Formula & Space group & Functional & Remark & Highest zone-center phonon frequency [cm⁻¹] \\
\hline
Nb₂PtAl₃ & #65 & DFT-r2SCAN & without LO-TO splitting & 344 \\
MgAgCu₂ & #119 & DFT-PBEsol & without LO-TO splitting & 287 \\
LaPd₂Cd & #166 & DFT-PBEsol & without LO-TO splitting & 181 \\
KBrF₂ & #194 & r²SCAN+D3(BJ) & without LO-TO splitting & 513 \\